Computed values

At the r2SCAN+rVV10 level, an N atom (bonded to 2 C and Hf; accepting an H bond from O) of intact adsorbed Hf(NMe2)4 on OH-terminated amorphous HfO2 (6.7 OH nm⁻²) (adsorption density 0.84 nm⁻²) (remark: one small patch, and a learned potential made the glass; at best metastable, as a reacted form is lower; a bond of the surface opens) shows a shortest N-C bond distance of 1.45 Å, a N-C bond length (max) of 1.46 Å, a r(N-Hf) of 2.06 Å, a H···acceptor distance of the hydrogen bond accepted from O of 1.87 Å and a height above the topmost non-hydrogen atom of the adsorbate-free surface of 1.1 Å.

At the r2SCAN+rVV10 level, an N atom (bonded to 2 C and Hf, and to Zr of the surface; one of 2 alike) of intact adsorbed Hf(NEtMe)4 on bare monoclinic-phase ZrO2 (-111) substrate (adsorption density 0.75 nm⁻²) shows a shortest N-C bond distance of 1.46 Å, a N-C bond length (max) of 1.47 Å, a r(N-Hf) of 2.24 Å, a N–Zr(surf) bond length of 2.32 Å and a height above the topmost non-hydrogen atom of the adsorbate-free surface of 1.4 Å.